Calculated properties

According to r²SCAN+rVV10, InK2Pt2 (C2/c, No. 15) has a volumetric mass density of 7.37 g/cc, an energy relative to competing phases of 45 meV/atom, an E_coh of 3.64 eV atom⁻¹ and a Fermi-level density of states of 0.33 per eV per atom.
According to the study of adsorption in HSE06 (starting from r²SCAN's structures), ordered Hf0.5Ti0.5O2 (001) (C2/c, No. 15) has an energy of hydrogen adsorption with the Heyd–Scuseria–Ernzerhof (HSE06) functional of 0.18 eV.
According to r²SCAN, Ga8Pd3Tb3 (Imm2, No. 44) has a volumetric mass density of 8.86 g/cc, an energy relative to competing phases of 33 meV/atom and a Fermi-level density of states of 0.32 per eV per atom.
At the r²SCAN level, pseudowollastonite-type BaGeO3 (C2/c, No. 15) shows a bulk modulus of 63 GPa.